Calculations on ferroelectric sodium nitrite (gap: G0W0) with G₀W₀@r2SCAN yield a calculated minimum direct G0W0 band gap without excitonic effects of 7.23 eV.